First-principles data

Task: estimate the r²SCAN on HSE06 geometries result for C on Si's site next to N on Si's site in diamond cubic Si (space group Fd-3m) (charge 0, spin 1/2, about C3v symmetry, nucleus: Si with 4 Si at 2.35 to 2.38 Å, 3.38 Å from the atom with the most spin, mean of 3 alike) (remark: sensitive to the k-mesh; rough, as it's sensitive to the k-mesh; the isotropic part lacks core polarization).
Answer: ²⁹Si Fermi contact term -33.6 MHz and ²⁹Si dipolar hyperfine coupling T (A∥ = a_iso + 2T) -6.83 MHz